Computed values

Task: estimate the r2SCAN meta-GGA result for PtNiSi (P3m1) (+3.6% uniaxial strain along [1-100]).
Answer: mean lateral strain ε_lat -1.423 %

Task: estimate the r2SCAN meta-GGA result for ScSn2TaO6 (Amm2).
Answer: crystallographic density Dx 6.711 g/cm3, mean nearest-neighbour distance 1.987 Å, a-axis length 7.992 Å, lattice parameter b 5.861 Å, lattice constant c 5.909 Å and Sn-site bond length averaged over the 3 nearest neighbours 2.241 Å

Task: estimate the DFT-LDA result for MgZn4Se3Te2 (R3m) (+2% biaxial strain in the (0001) plane, other dimensions held).
Answer: computed smallest valence-to-conduction band gap at the same k-point 0.436 eV

Q: What does HSE06 hybrid DFT give for KCoTe2 (R3m) (remark: doubtful)?
A: The effective mass of electrons is 0.35 m_e.

Task: estimate the B1WC result for Na₂LiSb (P6₃/mmc, no. 194).
Answer: computed band gap 1.48 eV

Q: What does DFT-LDA give for YAgGe₂S₄ (P2/m, no. 10)?
A: The GH is 37.81 GPa, the VRH-averaged elastic modulus E is 98.15 GPa, the VRH Poisson's ratio is 0.298, the aggregate compressional wave velocity VP is 5.103 km/s, the aggregate shear-wave velocity VS is 2.737 km/s and the elastic-constant Debye temperature TD is 339.0 K.

Q: What does r2SCAN meta-GGA give for CrAu₂Pd (P4/mmm, no. 123)?
A: The D(E) averaged from about 0.2 eV below to about 0.2 eV above EF is 0.572 states/eV per atom, the mean Fermi velocity ⟨vF⟩ is 4.088 10⁵ m/s, the spin polarization P close to the Fermi level is 76.70 % and the largest single-site spin moment (m_max) is 3.894 μB.

Task: estimate the DD-r2SCANH result for Sc₂Si₂O₇ (scandium disilicate) (P2₁/c, no. 14).
Answer: computed smallest valence-to-conduction band gap at the same k-point 8.546 eV

Q: What does r2SCAN meta-GGA give for V2Fe (P-3m1) (on the lattice of V2Ru)?
A: The D(E) averaged from about 0.2 eV below to about 0.2 eV above EF is 0.501 states/eV per atom.

Q: What does HLE17 give for Na₂YSbTe₄ (P2/m, no. 10) (remark: doubtful)?
A: The effective mass of electrons is 0.25 m_e.

Q: What does r2SCAN meta-GGA give for Fr₂K₃Cl₅ (C2/m, no. 12)?
A: The atomic volume is 37.3 Å³ per atom.

Q: What does HSE06 hybrid DFT give for TiMoGe (Pmm2, no. 25)?
A: The D(E) averaged from about 0.2 eV below to about 0.2 eV above EF is 0.297 states/eV per atom.

Task: estimate the r2SCAN meta-GGA result for ZrNiSi (C2/m, no. 12).
Answer: Zr-site bond length averaged over the 16 nearest neighbours 3.008 Å

Task: estimate the r2SCAN meta-GGA result for NaLiO₂ (P6₃/mmc, no. 194) (remark: without LO-TO splitting).
Answer: highest-frequency Γ mode without LO–TO splitting 876 cm-1

Q: What does PET-MAD-S 1.6 (machine-learned potential) give for CdZnSeTe (P3m1) (remark: without LO-TO splitting)?
A: The highest-frequency Γ mode without LO–TO splitting is 219 cm-1.

Task: estimate the DFT-LDA result for Cd₂Hg₂SSeTe₂ (Cmm2, no. 35).
Answer: atomic volume 29.6 Å³ per atom

Task: estimate the r2SCAN meta-GGA result for Na₄H₂O₂BrCl (Pm, no. 6).
Answer: computed band gap 4.37 eV

Q: What does MACE-MPA-0 (machine-learned potential) give for Rb₄Se₃S (P3m1, no. 156)?
A: The GH is 7.95 GPa, the VRH-averaged elastic modulus E is 20.26 GPa, the elastic constant C11 is 30.36 GPa, the elastic constant C12 is 15.56 GPa, the elastic constant C13 is 7.55 GPa and the elastic constant C33 is 19.46 GPa.

Task: estimate the r2SCAN meta-GGA result for HfV₂Al₄ (I4/mmm, no. 139) (on the lattice of HfV2Ga4) (remark: without LO-TO splitting).
Answer: highest-frequency Γ mode without LO–TO splitting 457 cm-1

Q: What does r2SCAN meta-GGA give for KH₃N₃C₃O₃Cl (R3m, no. 160) (remark: doubtful)?
A: The harmonic mean of the directional hole effective masses is 7.318 m_e.

Task: estimate the r2SCAN+D3(BJ) result for BeZn₄S₅ (I4̄m2, no. 119) (+2.4% biaxial strain in the (001) plane, other dimensions held).
Answer: computed smallest valence-to-conduction band gap at the same k-point 2.905 eV

Q: What does HISS give for HfPd₂P₂ (P3̄m1, no. 164)?
A: The D(E) averaged from about 0.2 eV below to about 0.2 eV above EF is 0.514 states/eV per atom.

Q: What does PET-OMat-S (machine-learned potential) give for Cu₂ZnSnSeTe₃ (Cm, no. 8) (+2% biaxial strain in the (001) plane)?
A: The atomic volume is 28.4 Å³ per atom.

Q: What does HSE06 hybrid DFT give for Ba₂Cu₂In (Immm, no. 71) (on the lattice of Ba2Ag2In)?
A: The D(E) averaged from about 0.2 eV below to about 0.2 eV above EF is 0.622 states/eV per atom.

Q: What does TPSS give for TiAl7 (P2/m) (remark: doubtful)?
A: The D(E) averaged from about 0.2 eV below to about 0.2 eV above EF is 0.512 states/eV per atom.

Task: estimate the HSE06 hybrid DFT result for In₃O₄I (P4/mmm, no. 123).
Answer: computed smallest valence-to-conduction band gap at the same k-point 1.236 eV

Task: estimate the LDA+SOC result for Lu2C (P-3m1) (remark: doubtful: it includes the strain energy of another functional's geometry).
Answer: formation energy per atom -0.31 eV/atom

Task: estimate the DFT (PBEsol) result for InY₄Ga₃ (P4/mmm, no. 123).
Answer: D(E) averaged from about 0.2 eV below to about 0.2 eV above EF 0.444 states/eV per atom, GH 31.68 GPa, VRH-averaged elastic modulus E 82.44 GPa, elastic constant C11 127.8 GPa, elastic constant C12 19.06 GPa and elastic constant C13 60.14 GPa

Q: What does DFT (PBEsol) give for BaNiSn₂Ge (I4mm, no. 107)?
A: The formation energy per atom is -0.54 eV/atom.

Q: What does DFT-LDA give for A15 triniobium tin (+2% uniaxial strain along [111], other dimensions held)?
A: The D(E) averaged from about 0.2 eV below to about 0.2 eV above EF is 1.477 states/eV per atom.

Q: What does HSE06 hybrid DFT give for hawleyite (cadmium sulphide) (+1.6% uniaxial strain along [111])?
A: The computed band gap is 1.75 eV.
Experiment gives unstrained CdS (sphalerite, F-43m) a band gap of 2.42 eV (298 K).

Q: What does rVV10 give for yellow mercury(II) iodide (Cmc2₁, no. 36) (at 2 GPa) (remark: without LO-TO splitting)?
A: The highest-frequency Γ mode without LO–TO splitting is 167 cm-1.
When HgI2 (red, P42/nmc) at ambient pressure is measured, the highest zone-centre phonon is 144 cm⁻¹ (single crystal, B1g mode; some weaker modes not observed, Raman).